DFT results

Task: estimate the r2SCAN on HSE06 geometries result for N on O's site next to N on O's site in cubic Y2O3 [Ia-3] (charge -1, spin 1/2, about C2 symmetry, nucleus: Y with 5 O at 2.25 to 2.35 Å and 1 N at 2.35 Å, 2.35 Å from the atom with the most spin, mean of 2 alike) (remark: this charge is never the stable one; the isotropic part lacks core polarization).
Answer: isotropic hyperfine constant a of yttrium-89 -27.5 MHz and Y-89 axial HFCC b (A∥ = a_iso + 2b) -5.18 MHz